Relaxed structures from a DFT study of interstitial O near the interface of Si4O5N2 on Si(001)

They can include metastable forms and reference structures, such as a clean host or a free molecule. Learned potentials proposed many of the starting structures, and made any amorphous part.

A periodic cell (H12N44O109Si308, charge -1, net moment 1 μB), relaxed in HSE06:
473
Lattice="11.5491 11.5491 0 -11.5491 11.5491 0 -0.5436 -0.5228 28.8671" pbc="T T T"
O -0.644 18.829 0.146
O -0.642 7.278 0.165
O 3.298 11.316 0.344
O -11.161 11.353 0.332
O 0.389 11.351 0.331
O -8.249 11.32 0.355
Si -1.252 11.416 0.521
Si 10.295 11.413 0.523
Si -2.255 3.824 0.572
O 5.147 6.028 0.614
Si -6.607 11.25 0.639
Si 4.94 11.241 0.622
Si -2.251 15.381 0.576
O 5.137 17.577 0.618
Si 2.193 3.565 0.664
Si -6.982 7.539 0.684
Si 4.575 7.538 0.669
Si 2.189 15.108 0.659
Si -6.37 14.84 0.83
Si 5.171 14.832 0.829
Si -2.08 7.445 1.006
Si 2.275 7.585 1.039
Si -2.083 18.996 0.984
Si 2.269 19.133 1.048
Si 1.843 11.35 1.139
Si -9.708 11.352 1.143
Si -1.983 13.337 1.83
Si 9.563 13.334 1.832
O -5.994 8.074 1.862
O 5.554 8.073 1.856
Si 1.797 5.524 2.045
Si -1.992 9.574 1.977
Si 9.556 9.569 1.972
Si 1.795 17.068 2.045
Si -6.066 13.012 2.14
Si 5.482 13.002 2.134
Si -6.084 16.786 2.053
Si 5.459 16.779 2.053
Si -2.169 5.509 2.227
Si -9.707 13.381 2.246
Si 1.842 13.378 2.244
Si -2.171 17.069 2.224
Si -6.014 9.664 2.304
Si 5.534 9.663 2.295
Si 1.818 9.422 2.397
Si 1.816 20.973 2.401
Si -3.966 13.271 3.271
Si 7.579 13.268 3.269
Si -0.191 1.861 3.424
Si -4.158 5.597 3.422
Si -0.148 5.558 3.437
Si 7.617 9.648 3.396
Si -3.93 9.65 3.401
Si -0.19 13.408 3.425
Si -0.151 17.107 3.436
Si -4.155 17.15 3.424
Si 3.65 5.562 3.523
Si -0.208 9.454 3.529
Si 3.647 17.107 3.525
Si -0.212 21.002 3.53
Si -7.847 13.275 3.642
Si 3.702 13.271 3.639
Si -7.859 9.567 3.754
Si 3.693 9.569 3.75
Si -4.048 7.605 4.71
Si 7.501 7.608 4.712
Si -4.047 15.197 4.744
Si 7.498 15.195 4.743
Si -0.191 7.497 4.822
Si -0.182 11.449 4.794
Si 11.366 11.449 4.793
Si -3.964 11.484 4.826
Si 7.583 11.481 4.822
Si -0.191 19.045 4.823
Si -0.169 3.704 4.87
Si 3.702 7.517 4.884
Si -7.845 15.236 4.927
Si 3.703 15.231 4.927
Si -0.169 15.253 4.87
Si 3.701 19.063 4.886
Si 3.646 11.45 5.062
Si -7.903 11.451 5.062
Si -2.139 7.533 6.142
Si -2.139 19.081 6.144
Si -2.133 3.7 6.169
Si 1.751 3.686 6.244
Si 1.74 7.539 6.193
Si -5.904 7.556 6.191
Si 5.645 7.559 6.192
Si -5.887 11.429 6.229
Si -2.069 11.446 6.199
Si 5.663 11.428 6.229
Si 9.478 11.444 6.195
Si -5.899 15.223 6.224
Si -2.131 15.248 6.173
Si 1.75 15.231 6.245
Si 5.648 15.22 6.225
Si 1.739 19.084 6.195
Si -9.878 11.438 6.261
Si 1.672 11.438 6.262
Si -2.124 5.632 7.544
Si -2.099 9.482 7.515
Si 1.715 9.479 7.542
Si 9.45 9.481 7.513
Si -2.123 17.179 7.547
Si 1.717 21.027 7.539
Si 1.73 1.785 7.619
Si -5.895 5.628 7.557
Si 1.754 5.634 7.581
Si -5.924 9.484 7.558
Si 5.624 9.485 7.559
Si -5.916 13.319 7.601
Si -2.087 13.341 7.582
Si 1.73 13.331 7.623
Si 5.632 13.316 7.604
Si 9.454 13.341 7.574
Si -5.894 17.179 7.558
Si 1.752 17.178 7.584
Si -0.186 5.643 8.923
Si 3.706 5.642 8.92
Si -7.892 9.501 8.874
Si -4.003 9.494 8.915
Si -0.186 9.494 8.908
Si 3.656 9.503 8.876
Si 7.547 9.496 8.915
Si -7.862 13.309 8.927
Si 3.687 13.302 8.931
Si -0.186 17.183 8.929
Si 3.706 17.184 8.919
Si -0.183 21.039 8.903
Si -0.183 1.781 8.955
Si -4.008 5.635 8.951
Si -4.006 13.31 8.95
Si -0.176 13.328 8.97
Si 7.543 13.311 8.954
Si -4.009 17.185 8.952
Si -0.166 -0.156 10.31
Si -4.014 3.691 10.279
Si -0.17 3.703 10.278
Si -7.879 7.601 10.254
Si -4.008 7.587 10.283
Si -0.167 7.597 10.273
Si 3.668 7.605 10.258
Si 7.541 7.589 10.283
Si -7.879 11.388 10.288
Si -4.013 11.393 10.328
Si -0.158 11.39 10.327
Si 3.671 11.382 10.298
Si 7.532 11.392 10.33
Si -7.856 15.238 10.265
Si -4.017 15.237 10.275
Si -0.161 15.249 10.298
Si 3.696 15.23 10.264
Si -0.164 19.142 10.27
Si -2.091 3.667 11.612
Si 1.77 3.656 11.621
Si -2.078 7.617 11.63
Si -5.957 7.668 11.608
Si 5.592 7.684 11.609
Si -5.941 15.243 11.629
Si -2.102 15.202 11.614
Si 1.785 15.205 11.639
Si 5.612 15.24 11.627
Si -2.074 19.168 11.625
Si 1.753 7.576 11.653
Si -9.777 11.386 11.686
Si -5.973 11.398 11.667
Si -2.08 11.399 11.691
Si 1.781 11.371 11.709
Si 5.576 11.391 11.678
Si 9.47 11.404 11.682
Si 1.757 19.112 11.651
Si -5.998 5.702 12.843
Si 5.557 5.72 12.839
Si -2.054 17.174 12.832
Si -2.049 5.631 12.85
Si 1.732 5.594 12.937
Si -2.078 1.784 13.038
Si -5.974 13.322 13.019
Si 5.58 13.321 13.018
Si 1.77 17.139 12.957
Si 1.756 1.765 13.058
Si -9.735 9.467 13.073
Si -5.92 9.53 13.112
Si -2.083 9.497 13.082
Si 1.83 9.453 13.112
Si 5.63 9.527 13.136
Si 9.462 9.504 13.075
Si -2.093 13.323 13.054
Si 1.773 13.306 13.069
Si -4.02 5.79 14.036
Si -4.014 17.354 14.033
Si 3.675 5.6 14.224
Si -0.2 16.99 14.239
Si -0.203 5.463 14.273
Si 3.708 17.226 14.301
Si -0.171 1.723 14.441
Si -0.138 9.411 14.412
Si -4.057 13.296 14.38
Si -0.17 13.257 14.433
Si 7.517 13.305 14.353
Si -7.867 13.378 14.433
Si -0.136 20.973 14.393
Si -7.827 9.467 14.519
Si -3.98 9.636 14.515
Si 7.581 9.648 14.522
Si 3.702 13.359 14.451
Si 3.742 9.453 14.568
Si -4.208 3.878 15.28
Si -4.217 15.44 15.271
Si -0.108 18.913 15.52
Si -0.074 7.372 15.581
Si -3.992 7.556 15.585
Si 7.547 7.563 15.589
Si 3.625 15.366 15.738
Si -0.26 3.626 15.841
Si 3.6 3.83 15.753
Si -11.718 11.32 15.8
Si -0.17 11.314 15.799
Si -7.806 11.458 15.808
Si 3.777 11.461 15.845
Si -0.256 15.163 15.82
Si -7.799 7.476 15.856
Si 7.662 11.592 16.027
Si -3.92 11.552 16.053
Si 3.77 8.076 16.579
Si -2.477 15.413 16.733
Si -2.484 3.866 16.759
Si -2.041 7.082 16.787
Si -5.933 16.04 16.769
Si 5.633 16.013 16.794
Si -2.044 18.624 16.77
Si -5.753 6.812 16.93
Si 1.706 18.418 16.914
Si 5.793 6.845 16.968
Si 1.729 6.889 17.025
Si -9.791 11.743 17.013
Si 1.762 11.741 17.001
H -9.81 13.242 17.01
H 1.675 13.241 16.977
Si 1.701 4.392 17.078
Si 1.714 15.91 17.055
Si -5.969 11.524 17.308
Si 5.669 11.565 17.318
N -2.257 5.433 17.421
N -2.227 16.97 17.406
Si -1.861 11.504 17.467
Si 9.694 11.505 17.465
O 3.648 9.231 17.733
O -3.262 14.311 17.745
O -3.257 2.778 17.784
O -6.181 10.133 18.21
O 1.409 19.381 18.218
O 5.722 10.268 18.286
O -5.518 15.512 18.304
O 6.07 15.566 18.344
N -1.803 7.629 18.43
O 1.334 7.692 18.404
O -2.094 10.224 18.436
O 9.51 10.212 18.426
N -5.914 12.912 18.416
N 5.631 12.976 18.389
N -1.731 19.168 18.399
O -1.308 1.106 18.533
O 6.385 6.906 18.497
O -5.27 6.999 18.49
O -1.32 12.659 18.526
O 1.991 15.248 18.535
O 1.975 3.707 18.555
Si -4.659 14.162 18.58
Si 6.883 14.183 18.617
Si -1.805 17.547 18.941
Si -1.875 6.006 18.968
Si 4.364 9.746 19.253
Si 1.852 11.445 19.324
Si -2.177 8.944 19.424
Si -9.701 11.498 19.351
Si -2.131 20.473 19.403
O -0.466 5.417 19.499
Si -7.117 9.956 19.55
N 3.57 11.362 19.48
O -0.377 16.984 19.453
O -8.114 8.674 19.554
N -7.987 11.458 19.605
Si 4.53 12.769 19.74
Si 1.831 19.915 19.675
Si 1.796 8.314 19.831
Si -7.016 12.885 19.785
N 1.039 1.478 19.944
Si -4.431 7.075 19.878
N 1.046 13.014 19.921
Si -4.353 18.586 19.886
Si -0.687 1.304 20.037
Si 1.903 3.034 20.033
O 3.362 8.562 20.005
N 7.855 8.627 19.998
N -3.767 8.674 20.014
N -10.338 9.985 20.04
N 1.139 9.978 20.032
Si -0.672 12.864 20.023
Si 1.936 14.549 20.006
N -3.102 5.925 20.135
O -4.15 13.868 20.08
O 7.387 13.858 20.111
N -3.009 17.45 20.123
N 3.482 13.994 20.537
O 5.398 9.588 20.587
N -8.081 14.073 20.574
O 1.391 18.639 20.667
O -1.132 20.556 20.735
O 1.25 7.073 20.831
O -1.216 9.048 20.771
O -6.145 9.724 20.818
O -4 11.247 20.831
O 7.549 11.207 20.763
Si 0.483 17.234 20.809
O -1.417 2.462 20.912
Si 0.386 5.67 20.862
H 6.192 6.799 20.925
H -5.437 6.859 20.921
O 10.624 11.519 20.905
O -0.96 11.555 20.913
O -1.39 14.045 20.888
O 1.282 4.264 20.985
Si 6.944 9.709 20.952
O 1.356 15.824 20.956
Si -4.543 9.744 21.079
Si -0.118 10.204 21.166
Si -4.502 12.746 21.218
Si 7.029 12.679 21.197
Si -0.077 21.726 21.167
N 5.354 12.623 21.302
N -6.181 12.73 21.329
Si -2.592 5.608 21.742
Si -2.501 17.193 21.732
Si 3.873 13.08 22.024
N -0.764 17.421 22.027
N -0.868 5.816 22.062
H 2.899 11.984 22.053
H -8.633 12.057 22.088
Si -7.67 13.16 22.067
O -2.981 4.112 22.212
O -2.882 15.705 22.234
Si -2.342 2.632 22.258
Si -2.279 14.214 22.254
O 7.968 13.145 22.434
O -3.557 13.222 22.435
O 7.218 9.241 22.516
O -3.507 6.649 22.584
O -4.253 9.245 22.607
O -3.439 18.235 22.551
O -10.985 10.354 22.66
O 0.509 10.372 22.669
Si -4.353 7.797 23.325
Si 7.198 7.813 23.265
O -5.942 7.428 23.384
O 5.626 7.374 23.367
O -1.438 2.432 23.577
O 3.942 13.541 23.596
O -7.594 13.588 23.642
O -1.376 13.958 23.563
H 1.276 4.779 23.709
Si -0.636 6.135 23.734
H 1.28 16.305 23.731
Si -0.579 17.721 23.714
O -0.793 7.72 24.091
O -0.741 19.303 24.076
Si -10.545 10.888 24.151
Si 0.994 10.871 24.153
N 0.818 5.439 24.32
O 3.216 8.059 24.343
H -4.492 15.959 24.319
N 0.861 17.014 24.317
H -4.494 4.366 24.369
O -8.337 8.09 24.359
O -9.047 11.497 24.37
O 2.496 11.47 24.369
O -1.901 17.105 24.445
O -1.939 5.512 24.486
O 0.03 0.543 24.593
Si -6.859 7.512 24.711
Si 4.7 7.491 24.682
O 0.045 12.076 24.651
Si -1.079 1.655 24.94
N -3.75 7.741 24.931
Si -7.967 12.591 24.912
Si 3.574 12.576 24.886
Si -1.068 13.195 24.947
N -3.734 19.317 24.879
N 0.869 9.457 25.112
N 0.874 21.042 25.133
N -4.463 4.949 25.192
N -4.44 16.512 25.161
Si -3.194 6.085 25.331
Si -3.174 17.662 25.284
Si -0.645 20.307 25.35
O -6.959 6.033 25.402
O 4.598 6.017 25.39
Si -0.654 8.735 25.35
O -6.646 11.809 25.427
O 4.897 11.807 25.42
Si 2.185 8.475 25.54
O -1.773 9.891 25.468
O 9.778 9.904 25.464
Si -9.367 8.5 25.561
O -2.344 12.452 25.614
O 9.212 12.459 25.634
N -6.191 8.621 25.844
N 5.363 8.611 25.814
O -0.535 2.756 25.981
Si 1.326 5.532 25.964
Si -4.509 8.829 26.049
Si 7.044 8.834 26.009
N -4.288 10.549 26.046
N 7.259 10.556 26.031
O -0.559 14.314 25.986
Si 1.341 17.094 25.969
O -8.505 13.507 26.131
O 3.04 13.512 26.098
Si -5.829 5.148 26.191
O 1.794 7.055 26.22
Si -5.809 16.694 26.169
O 1.801 18.621 26.231
Si -2.656 11.004 26.264
Si 8.889 11.007 26.267
O 2.461 4.461 26.394
O 2.465 16.015 26.402
O -0.664 7.898 26.729
O 2.944 9.348 26.658
O -8.608 9.369 26.679
Si -5.634 11.463 26.664
Si 5.91 11.462 26.651
O -0.654 19.459 26.72
N -6.451 15.226 26.802
N 5.086 15.225 26.811
N -2.684 17.728 26.912
N -0.018 5.237 27.009
N -2.695 6.163 26.953
Si -8.147 14.842 27.013
Si 3.394 14.83 27.006
N -0.01 16.795 27.001
Si -7.113 9.101 27.195
Si 4.442 9.088 27.17
Si -0.411 3.597 27.347
O -5.088 12.844 27.312
O 6.453 12.842 27.307
Si -0.413 15.158 27.347
O -5.263 6.03 27.442
Si -1.101 6.5 27.428
O -5.248 17.57 27.427
Si -1.097 18.058 27.409
O 7.442 8.381 27.525
O -4.113 8.38 27.564
N -6.466 10.539 27.896
N 5.08 10.529 27.878
O -2.331 11.009 27.858
O 9.21 11 27.862
Si -5.485 14.299 27.938
Si 6.058 14.294 27.939
Si -3.92 18.353 27.924
Si -3.931 6.799 27.958
O 0.698 2.838 28.231
O 4.374 7.893 28.24
O 0.695 14.39 28.224
O -1.692 3.563 28.297
O -7.189 7.901 28.257
O -1.685 15.143 28.31
O -4.142 3.417 28.516
O -4.132 14.967 28.511
H 1.207 7.291 28.551
H 1.207 18.842 28.558
N -8.37 14.545 28.73
N 3.174 14.527 28.723

A periodic cell (H12N44O109Si308, charge -2), relaxed in HSE06:
473
Lattice="11.5491 11.5491 0 -11.5491 11.5491 0 -0.5436 -0.5228 28.8671" pbc="T T T"
O -0.646 18.829 0.141
O -0.644 7.276 0.161
O 3.298 11.316 0.342
O -11.161 11.353 0.33
O 0.389 11.351 0.329
O -8.25 11.319 0.354
Si -1.252 11.415 0.521
Si 10.294 11.413 0.523
Si -2.254 3.823 0.571
O 5.149 6.027 0.613
Si -6.608 11.25 0.64
Si 4.94 11.24 0.622
Si -2.252 15.381 0.575
O 5.135 17.578 0.617
Si 2.193 3.565 0.663
Si -6.982 7.539 0.684
Si 4.576 7.537 0.668
Si 2.188 15.108 0.659
Si -6.371 14.84 0.83
Si 5.17 14.831 0.829
Si -2.08 7.444 1.005
Si 2.277 7.584 1.04
Si -2.085 18.996 0.982
Si 2.269 19.133 1.049
Si 1.843 11.349 1.139
Si -9.709 11.352 1.144
Si -1.983 13.336 1.831
Si 9.564 13.333 1.832
O -5.992 8.074 1.86
O 5.558 8.074 1.85
Si 1.799 5.523 2.046
Si -1.991 9.573 1.977
Si 9.556 9.568 1.973
Si 1.795 17.068 2.046
Si -6.066 13.012 2.14
Si 5.482 13.002 2.133
Si -6.083 16.786 2.054
Si 5.459 16.779 2.052
Si -2.168 5.508 2.226
Si -9.706 13.381 2.246
Si 1.842 13.377 2.244
Si -2.172 17.069 2.223
Si -6.014 9.664 2.305
Si 5.535 9.663 2.295
Si 1.819 9.422 2.397
Si 1.815 20.974 2.402
Si -3.966 13.27 3.273
Si 7.58 13.266 3.271
Si -0.19 1.86 3.426
Si -4.156 5.595 3.422
Si -0.148 5.556 3.439
Si -3.929 9.649 3.402
Si 7.617 9.648 3.398
Si -0.189 13.407 3.426
Si -4.154 17.149 3.426
Si -0.151 17.106 3.437
Si 3.651 5.561 3.525
Si -0.207 9.453 3.53
Si 3.648 17.106 3.526
Si -0.212 21.001 3.531
Si -7.847 13.275 3.643
Si 3.703 13.27 3.639
Si -7.858 9.567 3.755
Si 3.694 9.567 3.751
Si -4.045 7.604 4.712
Si 7.501 7.606 4.715
Si -4.047 15.197 4.747
Si 7.5 15.194 4.745
Si -0.188 7.495 4.824
Si -0.18 11.447 4.796
Si 11.366 11.448 4.795
Si -3.962 11.483 4.828
Si 7.584 11.48 4.825
Si -0.192 19.044 4.825
Si -0.167 3.703 4.873
Si 3.704 7.516 4.887
Si -7.844 15.235 4.93
Si 3.705 15.229 4.928
Si -0.169 15.252 4.871
Si 3.702 19.062 4.887
Si -7.902 11.45 5.064
Si 3.647 11.448 5.063
Si -2.137 7.532 6.145
Si -2.139 19.08 6.147
Si -2.132 3.699 6.173
Si 1.752 3.686 6.248
Si 1.742 7.536 6.197
Si -5.902 7.556 6.192
Si 5.646 7.557 6.197
Si -5.885 11.428 6.231
Si -2.066 11.444 6.202
Si 5.664 11.426 6.233
Si 9.478 11.443 6.2
Si -5.898 15.223 6.228
Si -2.13 15.247 6.176
Si 1.751 15.23 6.246
Si 5.65 15.218 6.227
Si 1.739 19.083 6.196
Si -9.877 11.438 6.262
Si 1.674 11.435 6.265
Si -2.118 5.631 7.548
Si -2.093 9.48 7.519
Si 1.719 9.477 7.548
Si 9.447 9.479 7.519
Si 1.717 21.026 7.541
Si 1.731 1.783 7.622
Si -5.892 5.627 7.559
Si 1.758 5.633 7.588
Si -5.922 9.483 7.559
Si 5.625 9.483 7.564
Si -5.915 13.317 7.604
Si -2.086 13.34 7.584
Si 1.733 13.329 7.624
Si 5.634 13.315 7.607
Si 9.458 13.341 7.581
Si -5.895 17.178 7.565
Si -2.125 17.178 7.551
Si 1.753 17.177 7.585
Si -0.181 5.641 8.931
Si 3.707 5.64 8.932
Si -7.891 9.501 8.875
Si -4 9.494 8.916
Si -0.18 9.488 8.916
Si 3.658 9.496 8.884
Si 7.545 9.49 8.924
Si -7.861 13.311 8.93
Si 3.688 13.299 8.934
Si -0.186 17.183 8.931
Si 3.707 17.183 8.92
Si -0.183 21.04 8.905
Si -0.179 1.787 8.964
Si -4.005 5.635 8.952
Si -4.004 13.313 8.954
Si -0.174 13.326 8.971
Si 7.544 13.309 8.957
Si -4.009 17.184 8.959
Si -0.165 -0.155 10.312
Si -4.008 3.691 10.281
Si -0.151 3.707 10.294
Si -7.877 7.6 10.255
Si -4.003 7.586 10.284
Si -0.151 7.592 10.286
Si 3.671 7.603 10.274
Si 7.53 7.584 10.296
Si -7.878 11.387 10.288
Si -4.011 11.392 10.329
Si -0.154 11.388 10.331
Si 3.672 11.379 10.301
Si 7.529 11.39 10.336
Si -7.854 15.232 10.274
Si -4.025 15.237 10.284
Si -0.162 15.248 10.298
Si 3.698 15.23 10.265
Si -0.166 19.142 10.272
Si -2.084 3.67 11.612
Si 1.783 3.684 11.648
Si -2.071 7.614 11.63
Si -5.953 7.667 11.608
Si 5.589 7.651 11.637
Si -2.102 15.202 11.611
Si 1.785 15.205 11.638
Si 5.616 15.24 11.627
Si -5.942 15.261 11.644
Si -2.077 19.165 11.627
Si 1.763 7.549 11.681
Si -9.776 11.39 11.687
Si -5.972 11.4 11.667
Si -2.079 11.399 11.692
Si 1.784 11.365 11.715
Si 5.574 11.382 11.687
Si 9.471 11.403 11.685
Si 1.757 19.114 11.651
Si -5.99 5.702 12.843
Si -2.066 17.171 12.834
Si -2.03 5.631 12.855
Si 5.472 5.698 12.895
Si -2.072 1.786 13.038
Si 1.837 5.589 13.008
Si -5.978 13.325 13.014
Si 5.581 13.32 13.018
Si 1.768 17.14 12.956
Si 1.839 9.446 13.117
Si -9.736 9.47 13.072
Si -5.919 9.531 13.11
Si -2.078 9.496 13.081
Si 5.616 9.515 13.144
Si 9.456 9.502 13.077
Si -9.785 13.319 13.055
Si -2.094 13.324 13.054
Si 1.776 13.307 13.069
Si -4.009 5.79 14.033
Si -4.045 17.349 14.005
Si -0.205 16.992 14.235
Si -0.165 5.465 14.256
Si 7.52 13.307 14.35
Si 3.71 17.235 14.296
Si -0.162 1.733 14.439
Si 3.694 5.891 14.437
Si -0.133 9.407 14.411
Si -4.062 13.303 14.377
Si -0.169 13.257 14.43
Si -7.864 13.399 14.437
Si -0.139 20.975 14.391
Si -7.826 9.473 14.518
Si -3.977 9.638 14.51
Si 7.573 9.639 14.523
Si 3.704 13.377 14.452
Si 3.735 9.467 14.592
Si -4.202 3.879 15.279
Si -4.231 15.448 15.271
Si -0.117 18.915 15.517
Si -0.059 7.367 15.578
Si 7.523 7.545 15.576
Si -3.985 7.558 15.581
Si 3.597 3.882 15.683
Si 3.627 15.379 15.736
Si -0.245 3.64 15.838
Si -11.717 11.326 15.795
Si -0.167 11.313 15.796
Si -7.804 11.47 15.797
Si 3.78 11.482 15.836
Si -0.26 15.165 15.817
Si -7.801 7.481 15.851
Si -3.92 11.555 16.047
Si 7.661 11.592 16.022
Si 3.761 8.058 16.549
Si -2.486 15.413 16.723
Si -2.473 3.868 16.753
Si -2.029 7.084 16.779
Si -5.962 16.03 16.769
Si 5.639 16.02 16.791
Si -2.062 18.622 16.758
Si -5.751 6.818 16.922
Si 5.759 6.83 16.949
Si 1.701 18.421 16.907
Si 1.748 6.903 17.024
Si -9.788 11.746 17.005
Si 1.765 11.748 16.996
H -9.81 13.245 17.009
H 1.66 13.247 16.983
Si 1.732 4.401 17.062
Si 1.712 15.915 17.05
Si -5.969 11.523 17.301
Si 5.666 11.58 17.313
N -2.257 5.436 17.417
N -2.227 16.967 17.399
Si -1.86 11.507 17.461
Si 9.693 11.508 17.458
O 3.677 9.215 17.735
O -3.261 14.309 17.742
O -3.253 2.786 17.784
O -6.182 10.132 18.206
O 1.409 19.382 18.215
O 5.73 10.296 18.293
O -5.522 15.506 18.305
O 6.076 15.579 18.344
N -1.805 7.632 18.427
O 1.315 7.69 18.41
O -2.096 10.229 18.435
O 9.513 10.215 18.422
N -5.909 12.905 18.416
N 5.629 12.992 18.386
N -1.736 19.169 18.388
O -1.31 1.107 18.531
O 1.978 3.71 18.548
O 6.399 6.907 18.471
O -5.273 7.005 18.486
O -1.32 12.66 18.526
O 1.991 15.256 18.534
Si -4.659 14.162 18.575
Si 6.886 14.193 18.614
Si -1.806 17.548 18.93
Si -1.877 6.009 18.961
Si 4.362 9.742 19.236
Si 1.852 11.448 19.317
Si -9.701 11.502 19.341
Si -2.177 8.947 19.419
O -0.377 16.989 19.448
Si -2.132 20.472 19.393
O -0.473 5.416 19.5
Si -7.117 9.958 19.545
N 3.569 11.366 19.479
O -8.114 8.675 19.554
N -7.987 11.459 19.604
Si 4.529 12.772 19.734
Si 1.831 19.917 19.671
Si 1.79 8.317 19.826
Si -7.015 12.886 19.779
N 1.04 1.481 19.939
Si -4.431 7.078 19.871
N 1.045 13.019 19.919
Si -4.356 18.587 19.864
Si -0.685 1.305 20.032
Si 1.905 3.039 20.022
O 3.35 8.573 20.013
N 7.857 8.627 19.991
N -3.767 8.676 20.011
N -10.337 9.987 20.035
N 1.132 9.985 20.027
Si -0.672 12.868 20.019
Si 1.936 14.552 20.002
N -3.104 5.928 20.132
O -4.148 13.866 20.076
O 7.389 13.862 20.11
N -3.009 17.452 20.115
N 3.481 13.999 20.535
O 5.396 9.578 20.576
N -8.081 14.074 20.57
O 1.391 18.643 20.666
O -1.132 20.556 20.727
O 1.244 7.077 20.837
O -1.222 9.055 20.77
O -6.146 9.726 20.815
O -3.999 11.247 20.834
O 7.547 11.207 20.76
Si 0.482 17.238 20.803
O -1.415 2.462 20.91
Si 0.386 5.673 20.857
H 6.194 6.799 20.907
H -5.435 6.862 20.917
Si 6.941 9.707 20.94
O 10.625 11.522 20.903
O -0.962 11.563 20.918
O -1.39 14.05 20.885
O 1.283 4.267 20.981
O 1.356 15.829 20.955
Si -4.544 9.744 21.075
Si -0.121 10.21 21.16
Si -4.503 12.747 21.213
Si 7.028 12.68 21.19
Si -0.077 21.727 21.158
N 5.354 12.625 21.299
N -6.182 12.731 21.326
Si -2.593 5.607 21.736
Si -2.504 17.196 21.721
Si 3.871 13.082 22.018
N -0.766 17.424 22.022
N -0.871 5.815 22.06
H 2.898 11.985 22.052
H -8.634 12.058 22.086
Si -7.671 13.162 22.06
O -2.983 4.112 22.209
Si -2.281 14.216 22.249
O -2.881 15.709 22.233
Si -2.343 2.631 22.252
O 7.968 13.143 22.43
O -3.559 13.226 22.433
O 7.214 9.239 22.508
O -3.509 6.643 22.587
O -4.256 9.243 22.604
O -3.439 18.232 22.551
O -10.987 10.351 22.655
O 0.505 10.372 22.667
Si -4.354 7.795 23.321
Si 7.195 7.813 23.256
O -5.944 7.426 23.383
O 5.624 7.373 23.364
O -1.443 2.433 23.576
O 3.94 13.541 23.593
O -7.596 13.588 23.637
O -1.379 13.958 23.56
H 1.301 4.814 23.693
Si -0.638 6.134 23.73
H 1.284 16.316 23.72
Si -0.582 17.722 23.708
O -0.798 7.72 24.088
Si -10.547 10.887 24.143
Si 0.992 10.871 24.149
O -0.744 19.304 24.071
N 0.815 5.439 24.319
O 3.214 8.058 24.342
H -4.493 15.961 24.314
N 0.858 17.014 24.313
H -4.495 4.367 24.365
O -8.338 8.089 24.357
O -9.05 11.497 24.368
O 2.493 11.47 24.369
O -1.899 17.105 24.446
O -1.938 5.511 24.489
O 0.027 0.541 24.588
Si -6.86 7.512 24.709
Si 4.699 7.492 24.679
O 0.043 12.075 24.651
Si -1.08 1.655 24.935
N -3.752 7.741 24.929
Si -7.969 12.592 24.906
Si 3.573 12.577 24.881
Si -1.07 13.195 24.943
N -3.737 19.318 24.873
N 0.867 9.456 25.11
N 0.873 21.041 25.129
N -4.464 4.949 25.19
N -4.44 16.512 25.158
Si -3.195 6.086 25.328
Si -0.656 8.735 25.347
Si -3.175 17.664 25.278
Si -0.647 20.306 25.345
O -6.96 6.033 25.401
O 4.597 6.018 25.388
O -6.649 11.809 25.425
O 4.894 11.807 25.418
Si 2.183 8.475 25.538
O -1.775 9.891 25.467
O 9.776 9.903 25.463
Si -9.369 8.499 25.559
O -2.346 12.451 25.613
O 9.212 12.458 25.634
N -6.194 8.621 25.842
N 5.361 8.612 25.811
O -0.533 2.752 25.98
Si 1.324 5.532 25.961
Si -4.511 8.829 26.046
Si 7.042 8.834 26.003
N -4.29 10.549 26.045
N 7.258 10.557 26.028
O -0.562 14.313 25.985
Si 1.339 17.094 25.965
O -8.505 13.508 26.127
O 3.039 13.513 26.095
Si -5.83 5.147 26.189
O 1.795 7.055 26.22
Si -5.809 16.694 26.166
O 1.801 18.62 26.228
Si -2.657 11.003 26.264
Si 8.888 11.007 26.267
O 2.46 4.462 26.393
O 2.464 16.016 26.4
Si 5.908 11.462 26.649
O -0.665 7.897 26.726
O 2.942 9.348 26.656
O -8.61 9.368 26.678
Si -5.637 11.463 26.661
O -0.653 19.458 26.716
N -6.452 15.226 26.8
N 5.086 15.224 26.81
N -2.686 17.73 26.907
N -0.02 5.237 27.004
N -2.697 6.164 26.95
Si -8.148 14.842 27.011
Si 3.393 14.83 27.004
N -0.012 16.794 26.997
Si -7.115 9.1 27.194
Si 4.441 9.087 27.168
Si -0.412 3.596 27.344
O -5.091 12.844 27.309
O 6.451 12.841 27.306
Si -0.414 15.158 27.345
O -5.264 6.029 27.441
Si -1.103 6.5 27.425
O -5.249 17.57 27.424
Si -1.099 18.057 27.405
O 7.44 8.382 27.52
O -4.115 8.379 27.562
N -6.469 10.539 27.894
N 5.079 10.528 27.877
O -2.332 11.008 27.858
O 9.209 10.998 27.862
Si -5.486 14.299 27.937
Si 6.057 14.294 27.939
Si -3.921 18.354 27.92
Si -3.932 6.799 27.957
O 0.698 2.841 28.23
O 4.373 7.89 28.236
O 0.695 14.39 28.222
O -1.694 3.561 28.293
O -7.19 7.9 28.255
O -1.686 15.144 28.309
O -4.141 3.416 28.515
O -4.132 14.966 28.508
H 1.209 7.289 28.551
H 1.207 18.84 28.559
N -8.37 14.544 28.727
N 3.173 14.527 28.721
